Compound	Case	Theory	Remark	Surface energy γ (mean of both faces, relative to the crystal and free H2O at 0 K) [J/m^2]
a free-standing (101) film of 6 cation layers cut from tetragonal (P42/nmc) Hf0.5Zr0.5O2	indexed on a 3.6 × 3.6 × 5.2 Å cell, Hf and Zr in alternate planes, with 2 H2O taken up on each face per 45 Å² cell	LDA on r²SCAN+rVV10 geometries	the same calculation in r2SCAN+rVV10 missed its lab check	0.23